DFT results

When the Au$_{3}$Cu$_{3}$Ga(0001) surface in No. 176 (9.0-Å-thick slab) is calculated with PBEsol, the workfunction is 5.12 eV. We ran r2SCAN on a neutral native P interstitial in InAl$_{3}$P$_{2}$As$_{2}$ in No. 6 (32-atom supercell, referenced to the pure elements) and found that its E$_{form}$ is 2.73 eV. When HfNb7Al2C6 in P3m1 is calculated with WC, the near-Fermi-level density of states (DOS, window half-width ≈ 0.4 eV) is 0.249 states/eV per atom. We ran HSEsol on the FeCo$_{2}$Pt(110) surface in No. 99 (7.4-Å-thick slab) and found that its calculated energy band gap is 0.00 eV.